| crystal | method | remark | result |
|---|---|---|---|
| TiNBr/Mo0.75W0.25S2 bilayer | HSE06 with r2SCAN's spin-orbit shift | - | theoretical lower sheet's gap 2.06 eV; theoretical upper sheet's gap 1.60 eV |
| monoclinic ZnAs2(100)/tetragonal MgGeP2(100) stack | r2SCAN+rVV10 | - | work of separation 0.781 J/m²; shortest distance across 2.29 Å; interface dipole -0.597 eV |
| trigonal SrMg2Bi2(0001)/rhombohedral Al2O3(0001) stack | r2SCAN+rVV10 | - | work of separation 2.12 J/m²; shortest distance across 2.23 Å; interface dipole 0.856 eV |
| orthorhombic Sr3P4(100)/orthorhombic LaLuO3(100) stack | r2SCAN+rVV10 | - | work of separation 0.934 J/m²; shortest distance across 2.49 Å; interface dipole 1.39 eV |
| cubic SmRh(110)/hexagonal WC(10-10) stack | r2SCAN+rVV10 | - | work of separation 3.69 J/m²; shortest distance across 2.01 Å; contact potential -2.03 eV |
| cubic PbTe(111)/cubic InP(111)A stack, lattice match 3 | r2SCAN+rVV10 | - | work of separation 0.912 J/m²; shortest distance across 2.71 Å; interface dipole -0.247 eV |
| cubic OsSi(100)/rhombohedral AgScO2(01-12) stack | r2SCAN+rVV10 | - | work of separation 1.94 J/m²; shortest distance across 1.75 Å; interface dipole 0.933 eV |
| cubic BaO(100) on top of tetragonal CuInS2(101) | r2SCAN+rVV10 with HSE06 band edges | - | valence offset (film less substrate) 0.397 eV; conduction offset (film less substrate) 2.44 eV |
| I41/amd ScPO4(110) on Pm-3m SrTiO3(100) | r2SCAN+rVV10 with HSE06 band edges | - | valence offset (film less substrate) -1.18 eV; conduction offset (film less substrate) 2.19 eV |
| orthorhombic SrSn(010)/orthorhombic TiGe2(001) stack, lattice match 3 | r2SCAN+rVV10 | - | work of separation 1.35 J/m²; shortest distance across 2.90 Å |
| orthorhombic KO(110)/cubic Ge(110) stack | r2SCAN+rVV10 | - | work of separation 0.787 J/m²; shortest distance across 1.91 Å; interface dipole -3.66 eV |
| TiTe2/1L ZrS3 | r2SCAN+rVV10 with HSE06 band edges | this method failed a lab check: a barrier's change between two contacts, against spectra | electron barrier 0.312 eV; hole barrier 1.71 eV |